compound, space group, functional, bulk modulus [GPa]
Ag5InSr, I-4m2, SevenNet-l3i5 (machine-learned potential), 60
HfO6Pb2Zr, P1, SevenNet-0 (machine-learned potential), 101
K2InCl5, C2, CAM-B3LYP+SOC, 9
HfLuNbO6, P-31c, GGA-PBEsol, 164
CuNaS, P63/mmc, PET-OMAD-S (machine-learned potential), 48
L12 Cu3Pt, -, PET-OMAD-S (machine-learned potential), 185
Be2CuGaTe4, I-42m, DFT-LDA, 63
Cd4MgTe5, I-4m2, PET-OMat-S (machine-learned potential), 35